First-principles data

When LiZn2GaSe4 (I-42m) is calculated with MACE-MPA-0 (machine-learned potential) (remark: without LO-TO splitting), the highest zone-center phonon frequency is 363 cm-1.

We ran HSE on ScPtGa (P-62m) and found that its volume is 17.3 Å³/atom.

We ran MACE-MPA-0 (machine-learned potential) on HfAu4 (I4/m) and found that its volume is 18.2 Å³/atom.

When Na2HfSeO6 (R-3) is calculated with HISS+SOC, the elastic Debye temperature is 590.6 K.